First-principles data

tetragonal F6Na2Sb (P4_2/mnm) was studied in r²SCAN, where its effective mass of electrons equals 5.00 m0.
Within r²SCAN+rVV10, tetragonal As4Ca (P4_12_12) is found to have an effective mass of electrons of 0.75 m0.
C8H9BO5 (P-1) was studied in r²SCAN+rVV10, where its effective mass of electrons equals 4.90 m0.
triclinic Cs2H2S4Th (P-1) was studied in r²SCAN+rVV10, where its effective mass of electrons equals 0.90 m0.
Within r²SCAN, monoclinic Al2F12Pb3 (P2_1/c) is found to have an effective mass of electrons of 1.40 m0.
Ba2CdAsP (Cmc21) was studied in r²SCAN+rVV10, where its effective mass of electrons equals 0.23 m0.
Within r²SCAN+rVV10, GaNb4Te4Se4 (F-43m) is found to have an effective mass of electrons of 1.40 m0.
Within r²SCAN, orthorhombic HgNaO4P (Cmcm) is found to have an effective mass of electrons of 0.37 m0.
tetragonal ordered Ba0.75Sr0.25S (P4/mmm) was studied in r²SCAN+rVV10, where its effective mass of electrons equals 0.46 m0.
Within r²SCAN, Na5AgGe2S7 (C2/c) is found to have an effective mass of electrons of 0.41 m0.
Within r²SCAN+rVV10, orthorhombic Ba2FeS5Sb (Pnma) is found to have an effective mass of electrons of 30.00 m0.
Within r²SCAN+rVV10, monoclinic CaF2N2 (C2/m) is found to have an effective mass of electrons of 3.80 m0.
Within r²SCAN+rVV10, triclinic C16H17N3O2 (P-1) is found to have an effective mass of electrons of 2.80 m0.
Within r²SCAN+rVV10, orthorhombic LuPrSe3 (Cmcm) is found to have an effective mass of electrons of 0.54 m0.
W2TeSe3 (P3m1) was studied in r²SCAN+rVV10, where its effective mass of electrons equals 0.50 m0.
Within r²SCAN+rVV10, KCaI3 (Cmcm) is found to have an effective mass of electrons of 0.68 m0.
Within r²SCAN, NaCdZn2F7 (Imma) is found to have an effective mass of electrons of 0.51 m0.
Within r²SCAN+U, Li2NiSn3O8 (R-3m) is found to have an effective mass of electrons of 0.38 m0.
LiErP4O12 (C2/c) was studied in r²SCAN, where its effective mass of electrons equals 0.53 m0.
Within r²SCAN, rhombohedral AgGaO2 (silver gallate) (R3m) is found to have an effective mass of electrons of 0.25 m0.
Within r²SCAN+rVV10, monoclinic F6H6O2Zr (C2/c) is found to have an effective mass of electrons of 37.00 m0.
triclinic Fe3Li4Mn3O16Sb2 (P1) was studied in r²SCAN+U, where its effective mass of electrons equals 5.10 m0.
Within r²SCAN+U, monoclinic KMn(HCO2)3 (C2/c) is found to have an effective mass of electrons of 8.90 m0.
C14H20N2S2 (P21/c) was studied in r²SCAN+rVV10, where its effective mass of electrons equals 4.10 m0.